substrate-free Hf0.5Zr0.5O2 film with a thickness of 8 cation layers, cut parallel to the (001) plane of the polar Pca21 crystal, P along c, Hf and Zr ordered on alternate planes, 1×2 in-plane supercell, transfer of 1 O²⁻ per 53 Å² from the negative side to the positive side by LDA on r²SCAN+rVV10 geometries (remark: not checked against measurements; rough, as the bare film leaves this phase) -> (E − E_bare)/N for N charge pairs placed on the film's surfaces 2.716 eV